First-principles data

Cu3TaSe3Te (R3m) by AM05+U → volume 24 Å³ per atom
La2PdZnAs2O2 (P-4m2) by GGA-PBEsol → density of states within about 0.2 eV of the Fermi level 0.440 states/eV per atom
KInSe (Cmcm) by HISS → volume 31 Å³ per atom
CaBiO3 (R3), at 5 GPa by HISS → theoretical smallest direct gap 3.982 eV